{"formula": "Pd6Ti2HfMg3", "sg": "Cmmm", "xc": "PBEsol", "remark": "doubtful: the cell and its end members may not have kept one structure", "energy relative to the composition-weighted average of MgHfPd2 and MgTiPd2 in their P4/mmm forms [meV per atom]": 8.758}